Calculated properties

crystal & space group & theory & remark & result \\
\hline
orthorhombic TaCuK2S4 & Fddd & r2SCAN+rVV10 & - & dNN(Ta–S) 2.28 Å; dNN(Cu–S) 2.33 Å; dNN(K–S) 3.35 Å \\
Bi2Se2S & R3m & r2SCAN+rVV10 & - & ratio of bulk to shear moduli (K/G) 1.67; longitudinal sound velocity 2.93 km/s; transverse sound velocity 1.69 km/s; average sound velocity 1.88 km/s; characteristic Debye temperature Θ 184 K; κph,min 0.38 W m-1 K-1 \\
tetragonal Cs4HSeBr & I4mm & r2SCAN+rVV10 & - & electron density-of-states effective mass 0.43 m₀; 300 K effective density of conduction-band states NC 7.2e+18 per cm³; spacing of the two lowest CBs 0.52 eV; hole mass 3.1 m₀; hole DOS effective mass 4.1 m₀; hole effective density of states (Nv) at room temperature 2.1e+20 per cm³ \\
tetragonal samarium oxychloride & P4/nmm & r2SCAN shifted to the HSE06 gap & 4f levels left out & energy at which direct absorption first reaches 1 per micrometre 6.82 eV; calculated energy difference ΔE (absorption onset minus band gap) 0.61 eV; energy at which direct absorption first reaches 10 per micrometre 7.06 eV; direct absorption coefficient at 589 nm 0.00 per μm; ideal PCE at 0.5 μm absorber thickness (direct transitions only) 0.0 % \\